Computed values

HSE06-D3(BJ)//r2SCAN+rVV10 with a ωB97M-V cluster correction gives the etch step (*Si)(*SiH)2SiF + HF(g) → (*SiH)2SiF2 + *SiH (HF breaking the Si-Si back bond) on Si(110), with one H on each top Si atom (1.25 nm² cell) (remark: not checked against measurements) an adsorption energy of the pre-reaction complex (negative if exothermic) of -0.26 eV and a reaction energy from separated reactants to product of -1.01 eV.
r2SCAN+rVV10 predicts that the etch step (*O)Si(OH)3 + H2O(g) → *OH + Si(OH)4(g) (H2O breaking the last Si-O back bond; once the site has reacted with 2 H2O) on amorphous SiO2 with 4.1 OH per nm² (at the Si that starts bonded to O at 1.61, O at 1.61, O at 1.63 and O at 1.65 Å, whose 1.63 Å bond breaks, 1.45 nm² cell) (remark: not checked against measurements; one patch of a glass that a learned potential made; one site of one small amorphous model; the surface is metastable, as it has a lower form) has an adsorption energy of the pre-reaction complex (negative if exothermic) of -0.71 eV, a reaction energy ΔE$_r$ (free reactants → free products) of 0.91 eV, a reaction energy from separated reactants to separated products at the most favorable site found of 0.68 eV and a ΔE$_{rxn}$ from isolated reactants to adsorbed products (before desorption) of -0.51 eV.